Calculated properties

According to LDA on r2SCAN+rVV10 geometries, an isolated slab with 12 metal-atom layers built from bulk ferroelectric Pca21 ZrO₂ in the (101) orientation (c as polar axis, positive polar surface functionalized with OH⁻ and negative one with H⁺, areal density 1 per 37 Å² each) (remark: not checked against measurements; rough, as the bare film leaves this phase) has a formation energy per pair of surface charges from the clean film and H₂O (negative when energetically favoured) of -1.973 eV.
According to one-shot HSE06 on r2SCAN+rVV10 orbitals and geometries, an isolated slab with 6 metal-atom layers built from bulk ferroelectric Pca21 Hf₀.₅Zr₀.₅O₂ in the (001) orientation (polar axis c, Hf and Zr in alternate planes, with 1 × (O replaced by NH) on each face per 26 Å² cell, faces named by its polarization as cut) (remark: not checked against measurements; the film left that phase as it relaxed, and what it became depends on the search; rough, as the bare film leaves this phase) has an E_sub per O replaced by NH (referenced to the clean slab, NH₃ consumed, H₂O formed, negative if favored) of 1.097 eV.
At the one-shot HSE06 on r2SCAN+rVV10 orbitals and geometries level, a vacuum-separated HfO₂ (100) slab containing 6 cation planes and constructed from the antipolar orthorhombic structure (space group Pbca) (planes indexed using lattice constants 10.0, 5.2, 5.0 Å, after adsorption of 1 H₂O on each face of the 26 Å² cell) (remark: the same calculation in r2SCAN+rVV10 missed its lab check; the bare film is only metastable) shows an E_ads per H₂O on the clean slab (negative if exothermic) of -1.824 eV.